crystal; case; method; remark; result
amorphous In-Zn oxide (In:Zn = 1:3); "O atom (bonded to 1 In and 3 Zn; 3.34 Å from the defect) at an O vacancy holding one H (charge +1; as H on metal; the missing O was bonded to 4 Zn; nearest metals Zn at 1.9 Å, Zn at 2.0 Å, Zn at 2.0 Å, Zn at 3.0 Å and Zn at 3.5 Å)"; LAK on r2SCAN geometries; "such values missed their lab check; a learned potential made the glass"; ¹⁷O quadrupole coupling constant (C_Q) -1.88 MHz
In-Ga-Zn oxide (amorphous, 3:2:1 metal atomic ratio); "O atom (neighbours In at 2.06 Å (which has 6 O), In at 2.06 Å (6 O), In at 2.13 Å (6 O); 3.76 Å from the defect) at interstitial H (charge -1; as H on metal; nearest metals Ga at 1.5 Å, In at 2.3 Å, Ga at 3.4 Å, Ga at 3.7 Å and Zn at 3.8 Å)"; HSE06 on r2SCAN geometries; "such values missed their lab check; a learned potential made the glass; usually not the lowest form at this charge; includes a lasting rearrangement of the glass"; "¹⁷O quadrupole coupling constant (C_Q) 4.68 MHz; asymmetry ηQ of the quadrupole coupling tensor 0.44"
amorphous In-Ga-O with In:Ga = 2:1; "O atom (bonded to 3 In; 2.62 Å from the defect) at an O vacancy with one H 4.3 Å away (charge -1; as H on metal; the missing O was bonded to 2 In and 1 Ga; the metals nearest to the vacant site are In at 1.8 Å, In at 2.0 Å, In at 2.2 Å, In at 2.3 Å and In at 3.8 Å)"; r2SCAN meta-GGA; "such values missed their lab check; a learned potential made the glass; it may ionize in a larger cell; metals trap two of the electrons, and in HSE06 such forms are almost never as stable as charge +1"; "¹⁷O quadrupole coupling constant (C_Q) 4.69 MHz; asymmetry ηQ of the quadrupole coupling tensor 0.63"
In-Ga-Zn oxide (amorphous, 2:3:1 metal atomic ratio); O atom (bonded to 1 In and 2 Ga at 1.84 to 2.15 Å) (the lower in coupling of 2 such), pristine, quenched model 7; LAK on r2SCAN geometries; "such values missed their lab check; a learned potential made the glass"; ¹⁷O quadrupole coupling constant (C_Q) 4.09 MHz
amorphous In-Ga-O with In:Ga = 1:2; O atom (bonded to 2 In and 1 Ga at 1.83 to 2.20 Å), pristine, quenched model 7; LAK on r2SCAN geometries; "such values missed their lab check; a learned potential made the glass; the sign means little, as η is near 1"; ¹⁷O quadrupole coupling constant (C_Q) 3.40 MHz
amorphous In-Ga-O with In:Ga = 1:1; O atom (bonded to 4 Ga at 1.89 to 2.17 Å), pristine, quenched model 5; LAK on r2SCAN geometries; "such values missed their lab check; a learned potential made the glass"; ¹⁷O quadrupole coupling constant (C_Q) 2.87 MHz
amorphous form of Ga₂O₃; "O atom (bonded to 3 Ga; 2.74 Å from the defect) at an O vacancy (charge +2; the missing O was bonded to 4 Ga; nearest metals Ga at 2.1 Å, Ga at 2.2 Å, Ga at 2.3 Å, Ga at 2.5 Å and Ga at 3.4 Å)"; LAK on r2SCAN geometries; "such values missed their lab check; a learned potential made the glass"; ¹⁷O quadrupole coupling constant (C_Q) 5.10 MHz
amorphous Ga-Zn-O with Ga:Zn = 1:1; "O atom (bonded to 2 Ga and 2 Zn; to 2 Ga and 1 Zn without the defect; 3.75 Å from the defect) at interstitial H (charge -1; as H on metal; nearest metals Ga at 1.5 Å, Zn at 2.1 Å, Ga at 2.7 Å, Zn at 2.9 Å and Ga at 3.1 Å)"; r2SCAN meta-GGA; "such values missed their lab check; a learned potential made the glass; usually not the lowest form at this charge; includes a lasting rearrangement of the glass"; "¹⁷O quadrupole coupling constant (C_Q) 3.03 MHz; asymmetry ηQ of the quadrupole coupling tensor 0.24"